DFT results

[MS1] RbPrSe2 (R-3m, rhombohedral), under biaxial strain of +2.4% in the (10-10) plane: total magnetic moment per atom = 0.5 μB/atom